First-principles data

Crystal & Case & Method & Remark & Result \\
\hline
a-In–Ga–Zn–O with cation ratio In:Ga:Zn = 1:1:2 & Zn atom (bonded to 4 O at 1.98 to 2.02 Å), pristine structure from quench run 8 & r2SCAN & such values missed their lab check; a learned potential made the glass & QCC C_Q for Zn-67 -11.4 MHz; η$_{Q}$ 0.44 \\
amorphous Ga-Zn oxide (Ga:Zn = 1:5) & Zn atom (bonded to 4 O; 2.68 Å from the defect) at interstitial H (charge -1; as a hydroxyl; nearest metals Zn at 2.4 Å, Ga at 2.4 Å, Zn at 2.5 Å, Zn at 2.7 Å and Zn at 2.7 Å) & HSE06 on r²SCAN geometries & such values missed their lab check; a learned potential made the glass; metals trap two of the electrons, and in HSE06 such forms are almost never as stable as charge +1; includes a lasting rearrangement of the glass & QCC C_Q for Zn-67 43.6 MHz \\
a-In–Ga–Zn–O with cation ratio In:Ga:Zn = 1:3:6 & Zn atom (bonded to 4 O at 1.90 to 2.02 Å), pristine structure from quench run 7 & r2SCAN & such values missed their lab check; a learned potential made the glass & QCC C_Q for Zn-67 -15.5 MHz; η$_{Q}$ 0.56 \\
amorphous In-Zn oxide (In:Zn = 1:5) & Zn atom (bonded to 4 O at 1.93 to 2.08 Å), defect-free, quenched sample 4 & HSE06 on r²SCAN geometries & such values missed their lab check; a learned potential made the glass; the sign means little, as η is near 1 & QCC C_Q for Zn-67 24.1 MHz \\
a-In–Ga–Zn–O with cation ratio In:Ga:Zn = 2:1:3 & Zn atom (bonded to 4 O at 1.90 to 2.01 Å), pristine structure from quench run 4 & HSE06 on r²SCAN geometries & such values missed their lab check; a learned potential made the glass & QCC C_Q for Zn-67 20.4 MHz \\
amorphous indium zinc oxide with an atomic In:Zn ratio of 1:2 & Zn atom (bonded to 5 O; 3.75 Å from the defect) at interstitial H (charge -1; as a hydroxyl; nearest metals Zn at 2.2 Å, Zn at 2.5 Å, Zn at 2.6 Å, In at 2.8 Å and In at 2.9 Å) & LAK on r²SCAN geometries & such values missed their lab check; a learned potential made the glass; it may ionize in a larger cell; metals trap two of the electrons, and in HSE06 such forms are almost never as stable as charge +1; the sign means little, as η is near 1 & QCC C_Q for Zn-67 -12.9 MHz \\
amorphous indium zinc oxide with an atomic In:Zn ratio of 1:3 & Zn atom (bonded to 4 O at 1.92 to 2.05 Å), pristine structure from quench run 6 & r2SCAN & such values missed their lab check; a learned potential made the glass & QCC C_Q for Zn-67 -17.2 MHz; η$_{Q}$ 0.17 \\
amorphous gallium zinc oxide with an atomic Ga:Zn ratio of 1:2 & Zn atom (bonded to 5 O; 3.77 Å from the defect) at interstitial H (charge -1; as H on metal; nearest metals Zn at 1.6 Å, Zn at 1.7 Å, Zn at 2.0 Å, Zn at 2.7 Å and Zn at 3.4 Å) & LAK on r²SCAN geometries & such values missed their lab check; a learned potential made the glass; usually not the lowest form at this charge & QCC C_Q for Zn-67 7.5 MHz \\